Calculated properties

Crystal & Space group & Functional & Reflectance dip wavelength [nm] & Reflectance at the local minimum of the reflection spectrum [%] \\
\hline
TaPd3Au2 & Cmmm & r²SCAN & 530 & 53 \\